PBE predicts that tetragonal Co1 Ni1 Ta4 in I422 has a density of states N(E) averaged over approximately E_F ± 0.4 eV of 0.917 states/eV per atom and a mixing enthalpy with respect to I4/mcm Ta2Co and I4/mcm Ta2Ni of -3.664 meV per atom.
PBEsol predicts that Ge15P in C2/m (far pair) has a density of states N(E) averaged over approximately E_F ± 0.4 eV of 0.246 states/eV per atom.
r2SCAN gives a niobium substitutional on titanium (Nb(Ti)) in rhombohedral Hf1 Si2 Ti1 in R-3m (site fraction 1/8) a density of states N(E) averaged over approximately E_F ± 0.4 eV of 0.266 states/eV per atom.
r2SCAN predicts that an antimony substitutional on bismuth (Sb(Bi)) in tetragonal Bi1 Li2 Mg1 in P4/mmm (site fraction 1/8) (remark: doubtful) has a density of states N(E) averaged over approximately E_F ± 0.4 eV of 0.216 states/eV per atom.
rVV10 predicts that a neutral S vacancy (site 2 of 2) in Pt5S2Se8 in P1 (30-atom cell) has a density of states N(E) averaged over approximately E_F ± 0.4 eV of 0.285 states/eV per atom.
PBEsol predicts that a neutral aluminum-on-nickel antisite defect (Al(Ni)) in orthorhombic Al2 Co1 Ni1 in Pmma (32-atom supercell) has a density of states N(E) averaged over approximately E_F ± 0.4 eV of 0.483 states/eV per atom.
TPSS predicts that a silicon substitutional on indium (Si(In)) (site 3 of 3) in tetragonal Bi2 In5 P3 in I-4m2 (dopant: Si, 10%) has a density of states N(E) averaged over approximately E_F ± 0.4 eV of 0.131 states/eV per atom.
PBEsol predicts that a niobium substitutional on titanium (Nb(Ti)) in hexagonal Os1 P1 Ti1 in P-62m (dopant: Nb, 16.7%) has a density of states N(E) averaged over approximately E_F ± 0.4 eV of 0.588 states/eV per atom.
PBE predicts that a lead substitutional on titanium (Pb(Ti)) (next to 6 C) in rhombohedral C1 N1 Ti2 in R-3m (dopant: Pb, 6.25%) has a density of states N(E) averaged over approximately E_F ± 0.4 eV of 0.310 states/eV per atom.
PBE predicts that an ultrathin sheet of S2 Ta1 has a density of states N(E) averaged over approximately E_F ± 0.4 eV of 0.436 states/eV per atom.
r2SCAN predicts that Nb substituting for Ti in rock-salt TiN in Fm-3m (3.7% Nb) has a density of states N(E) averaged over approximately E_F ± 0.4 eV of 0.406 states/eV per atom.
GFN1-xTB (tight binding) predicts that a neutral vacancy on the selenium sublattice (V(Se)) (site 1 of 3) in trigonal Mo1 Nb1 S1 Se3 in P3m1 (24-atom supercell) has a density of states N(E) averaged over approximately E_F ± 0.4 eV of 0.475 states/eV per atom.
AM05 gives a molybdenum substitutional on niobium (Mo(Nb)) in hexagonal NbB2 (site fraction 1/8) a density of states N(E) averaged over approximately E_F ± 0.4 eV of 0.316 states/eV per atom.
MS2 gives an iron substitutional on lithium (Fe(Li)) in tetragonal Li1 O4 Ti2 in I41/amd (site fraction 1/4) a density of states N(E) averaged over approximately E_F ± 0.4 eV of 0.402 states/eV per atom, a degree of spin polarisation around E_F of 15.45 %, a total spin magnetic moment of the cell of 6.541 μB and a maximum local spin moment of 3.152 μB.
PBEsol gives cubic Laves phase HfMo2 a density of states N(E) averaged over approximately E_F ± 0.4 eV of 0.576 states/eV per atom.
PBEsol predicts that a neutral vacancy on the copper sublattice (V(Cu)) (site 3 of 6) in tetragonal As1 Cu8 Sb3 in P4mm (24-atom supercell) has a density of states N(E) averaged over approximately E_F ± 0.4 eV of 0.326 states/eV per atom.